Computed values

Mg2Al2S5 in P-3m1; r2SCAN meta-GGA; D_calc 2.40 g/cm^3; signed distance to the hull of all other phases (positive above) 22 meV atom⁻¹; cohesive energy (E_coh) 4.25 eV atom⁻¹
fcc Ba; rev-vdW-DF2; D_calc 3.83 g/cm^3; electronic density of states at the Fermi level N(E_F) 1.688 per eV per atom [experiment: Ba (Im-3m): density 3.59 g/cm³]
Hg12Cd11BeO24 in C2/m; r2SCANh; D_calc 9.15 g/cm^3; signed distance to the hull of all other phases (positive above) 55 meV atom⁻¹
InAsF6 in R-3; r2SCAN meta-GGA; D_calc 4.16 g/cm^3; signed distance to the hull of all other phases (positive above) 285 meV atom⁻¹; cohesive energy (E_coh) 3.54 eV atom⁻¹
Co3Ga in P63/mmc; r2SCAN meta-GGA; D_calc 8.96 g/cm^3; signed distance to the hull of all other phases (positive above) 82 meV atom⁻¹; cohesive energy (E_coh) 4.27 eV atom⁻¹; electronic density of states at the Fermi level N(E_F) 1.17 per eV per atom
Mg2CdS3 in Fdd2; r2SCAN+rVV10; D_calc 3.06 g/cm^3; signed distance to the hull of all other phases (positive above) 39 meV atom⁻¹; cohesive energy (E_coh) 3.72 eV atom⁻¹
CaMn(CO3)2 in R-3; r2SCAN+U; D_calc 3.17 g/cm^3; signed distance to the hull of all other phases (positive above) -1 meV atom⁻¹ [experiment: density 3.12 g/cm³ (kutnohorite)]
Ho2O2Te in I4/mmm; HSE06+D3; D_calc 9.06 g/cm^3; signed distance to the hull of all other phases (positive above) -155 meV atom⁻¹
Co5Ni7 in P4/mmm; r2SCAN meta-GGA; D_calc 9.20 g/cm^3; signed distance to the hull of all other phases (positive above) 18 meV atom⁻¹; cohesive energy (E_coh) 4.69 eV atom⁻¹; electronic density of states at the Fermi level N(E_F) 0.83 per eV per atom
MgCr2S4 in Fd-3m; r2SCAN+rVV10; D_calc 3.26 g/cm^3; signed distance to the hull of all other phases (positive above) -11 meV atom⁻¹; cohesive energy (E_coh) 4.34 eV atom⁻¹
TaRe in Pm-3m; r2SCAN meta-GGA; D_calc 18.84 g/cm^3; cohesive energy (E_coh) 8.26 eV atom⁻¹; electronic density of states at the Fermi level N(E_F) 0.207 per eV per atom
wurtzite-derived Mg2SbN3; r2SCAN meta-GGA; D_calc 4.36 g/cm^3; signed distance to the hull of all other phases (positive above) -8 meV atom⁻¹; cohesive energy (E_coh) 3.91 eV atom⁻¹
Ge3Se4 in P212121; r2SCAN+rVV10; D_calc 4.89 g/cm^3; signed distance to the hull of all other phases (positive above) 85 meV atom⁻¹; cohesive energy (E_coh) 3.47 eV atom⁻¹
Sc2BiTe in R-3m; r2SCAN meta-GGA; D_calc 6.72 g/cm^3; signed distance to the hull of all other phases (positive above) 45 meV atom⁻¹; cohesive energy (E_coh) 4.22 eV atom⁻¹; electronic density of states at the Fermi level N(E_F) 0.56 per eV per atom
Ba2ZnTeO6 in C2/m; r2SCAN meta-GGA; D_calc 6.63 g/cm^3; signed distance to the hull of all other phases (positive above) -41 meV atom⁻¹; cohesive energy (E_coh) 4.69 eV atom⁻¹
RbGe3As3 in Pnma; r2SCAN meta-GGA; D_calc 4.49 g/cm^3; signed distance to the hull of all other phases (positive above) -9 meV atom⁻¹; cohesive energy (E_coh) 3.25 eV atom⁻¹
La2Pt6Sn in R-3m, no spin; r2SCAN meta-GGA; D_calc 14.55 g/cm^3; cohesive energy (E_coh) 5.95 eV atom⁻¹; electronic density of states at the Fermi level N(E_F) 0.494 per eV per atom
B2 FeCo in Pm-3m; r2SCAN+rVV10; D_calc 8.42 g/cm^3; signed distance to the hull of all other phases (positive above) -21 meV atom⁻¹; cohesive energy (E_coh) 5.18 eV atom⁻¹; electronic density of states at the Fermi level N(E_F) 0.32 per eV per atom [experiment: density 8.2 g/cm³ (wairauite)]
Mn8Si in Fmm2; r2SCAN meta-GGA; D_calc 6.39 g/cm^3; signed distance to the hull of all other phases (positive above) 52 meV atom⁻¹; cohesive energy (E_coh) 3.46 eV atom⁻¹; electronic density of states at the Fermi level N(E_F) 0.65 per eV per atom
Pd7Ge in Fm-3m; r2SCAN meta-GGA; D_calc 11.42 g/cm^3; signed distance to the hull of all other phases (positive above) 48 meV atom⁻¹; cohesive energy (E_coh) 4.25 eV atom⁻¹; electronic density of states at the Fermi level N(E_F) 1.24 per eV per atom
Na2PdF5 in P21/c; r2SCAN+rVV10; D_calc 3.92 g/cm^3; signed distance to the hull of all other phases (positive above) 4 meV atom⁻¹; cohesive energy (E_coh) 3.70 eV atom⁻¹
Au2TlBi2 in I4/mmm; r2SCAN meta-GGA; D_calc 12.44 g/cm^3; signed distance to the hull of all other phases (positive above) 92 meV atom⁻¹; cohesive energy (E_coh) 2.64 eV atom⁻¹; electronic density of states at the Fermi level N(E_F) 0.41 per eV per atom
AgCuCdSiS4 in Pc; r2SCAN meta-GGA; D_calc 4.43 g/cm^3; signed distance to the hull of all other phases (positive above) 4 meV atom⁻¹; cohesive energy (E_coh) 3.64 eV atom⁻¹
quaternary Heusler MnCoNiSn in F-43m; r2SCAN+rVV10; D_calc 8.89 g/cm^3; signed distance to the hull of all other phases (positive above) -15 meV atom⁻¹; cohesive energy (E_coh) 4.45 eV atom⁻¹; electronic density of states at the Fermi level N(E_F) 0.24 per eV per atom
Ho2Pt2O7 in Fd-3m; r2SCAN meta-GGA; D_calc 10.56 g/cm^3; signed distance to the hull of all other phases (positive above) -145 meV atom⁻¹
Ca2BeN2 in I4/mmm; r2SCAN meta-GGA; D_calc 2.69 g/cm^3; signed distance to the hull of all other phases (positive above) -31 meV atom⁻¹; cohesive energy (E_coh) 4.65 eV atom⁻¹
ZnInAlSe4 in I-4; r2SCAN+rVV10; D_calc 4.87 g/cm^3; signed distance to the hull of all other phases (positive above) -1 meV atom⁻¹; cohesive energy (E_coh) 3.55 eV atom⁻¹
Sr16CdCo7Te8O48 in P-1; r2SCAN+U; D_calc 6.04 g/cm^3; signed distance to the hull of all other phases (positive above) 4 meV atom⁻¹
BaZn2O3 in Immm; r2SCAN meta-GGA; D_calc 6.59 g/cm^3; signed distance to the hull of all other phases (positive above) 23 meV atom⁻¹; cohesive energy (E_coh) 4.28 eV atom⁻¹
CdI2 in I-42d; r2SCAN+rVV10; D_calc 5.00 g/cm^3; signed distance to the hull of all other phases (positive above) 32 meV atom⁻¹; cohesive energy (E_coh) 2.09 eV atom⁻¹ [experiment: CdI2 (phase not stated): cohesive energy 1.77 eV per atom; CdI2 (α (C6), P-3m1): density 5.67 g/cm³]
CuCd2GaSe4 in I-42m; r2SCAN+rVV10; D_calc 5.64 g/cm^3; signed distance to the hull of all other phases (positive above) 21 meV atom⁻¹; cohesive energy (E_coh) 3.20 eV atom⁻¹
BiScSe3 in P21/m; r2SCAN meta-GGA; D_calc 5.75 g/cm^3; signed distance to the hull of all other phases (positive above) 28 meV atom⁻¹; cohesive energy (E_coh) 3.95 eV atom⁻¹